the reaction MoCl5(g) + 5/2 H2O(g) → Mo(s) + 5/4 O2(g) + 5 HCl(g); ωB97M-V with measured sublimation enthalpies (remark: this method missed its lab check); heat of reaction at 298 K (ΔH) 5.07 eV
gas-to-solid reaction forming one Ru(s) from RuF5(g) and 5/2 H2O(g), with 5/4 O2(g) and 5 HF(g) as by-products; ωB97M(2) with measured sublimation enthalpies (remark: the same calculation in ωB97M-V missed its lab check); heat of reaction at 298 K (ΔH) 0.60 eV
reaction TiI4(g) + 3/2 [AlI3]2(g) + 13/2 H2(g) → Al3Ti(s) + 13 HI(g); ωB97M-V with measured sublimation enthalpies and rev-vdW-DF2's formation energy of the solid (remark: this method missed its lab check); heat of reaction at 298 K (ΔH) 11.46 eV
the reaction Ti(C6H6)2(g) + 4 SiHCl3(g) → TiSi2(s) + 2 C6H6(g) + 2 SiCl4(g) + 4 HCl(g); ωB97M-V with measured sublimation enthalpies and rev-vdW-DF2's formation energy of the solid (remark: this method missed its lab check); heat of reaction at 298 K (ΔH) 0.54 eV
reaction 2 NiCp2(g) + Si3H8(g) → Ni2Si(s) + 2 cyclo[CH(SiH3)CHCHCHCH](g) + 2 CpH(g); ωB97M(2) with measured sublimation enthalpies and rev-vdW-DF2's formation energy of the solid (remark: the same calculation in ωB97M-V missed its lab check); heat of reaction at 298 K (ΔH) -1.87 eV
reaction Ir(CH2CHCHCH2)Cp(g) + N2H4(g) → Ir(s) + 9/2 C2H2(g) + 3 H2(g) + N2(g); CCSD(T) with measured sublimation enthalpies; heat of reaction at 298 K (ΔH) 7.13 eV
reaction 1/2 [RhCl(CO)2]2(g) → Rh(s) + 1/2 Cl2(g) + 2 CO(g); ωB97M(2) with measured sublimation enthalpies (remark: the same calculation in ωB97M-V missed its lab check); heat of reaction at 298 K (ΔH) 2.09 eV
reaction 1/2 [CoCl2]2(g) + 2 AlI3(g) → Co(s) + 2 AlClI2(g) + I2(g); ωB97M(2) with measured sublimation enthalpies (remark: the same calculation in ωB97M-V missed its lab check); heat of reaction at 298 K (ΔH) -0.10 eV
reaction Ti(C6H6)2(g) + Al(CH3)3(g) → TiAl(s) + 2 C6H6(g) + 3/4 C2H4(g) + 3/2 CH4(g); ωB97M-V with measured sublimation enthalpies and rev-vdW-DF2's formation energy of the solid (remark: this method missed its lab check); heat of reaction at 298 K (ΔH) -1.66 eV
reaction MoCl5(g) + Si2Cl6(g) + 11/2 H2(g) → MoSi2(s) + 11 HCl(g); ωB97M-V with measured sublimation enthalpies and rev-vdW-DF2's formation energy of the solid (remark: this method missed its lab check); heat of reaction at 298 K (ΔH) 1.84 eV
reaction of gaseous Ni(PF$_{3}$)$_{4}$ with 2 SiH$_{4}$(g) to give solid NiSi$_{2}$, 4 PF$_{3}$(g) and 4 H$_{2}$(g); CCSD(T) with measured sublimation enthalpies and rev-vdW-DF2's formation energy of the solid; heat of reaction at 298 K (ΔH) 0.24 eV
the reaction 3 Ir(CH2CHCH2)(CO)3(g) + SiH2Cl2(g) → Ir3Si(s) + 3/2 CH3CHCH2(g) + 3/2 CH2CCH2(g) + 9 CO(g) + 2 HCl(g); CCSD(T) with measured sublimation enthalpies and rev-vdW-DF2's formation energy of the solid; heat of reaction at 298 K (ΔH) 4.79 eV
reaction 3 MoO2Cl2(g) + SiCl4(g) + 11 H2(g) → Mo3Si(s) + 10 HCl(g) + 6 H2O(g); ωB97M(2) with measured sublimation enthalpies and rev-vdW-DF2's formation energy of the solid (remark: the same calculation in ωB97M-V missed its lab check); heat of reaction at 298 K (ΔH) 1.09 eV
reaction 3/2 [RhCl3]2(g) + 17/2 SiH3N(CH3)2(g) → Rh3Si4(s) + 17/2 HN(CH3)2(g) + 9/2 SiCl2(g) + 17/2 H2(g); ωB97M-V with measured sublimation enthalpies and rev-vdW-DF2's formation energy of the solid (remark: this method missed its lab check); heat of reaction at 298 K (ΔH) -10.98 eV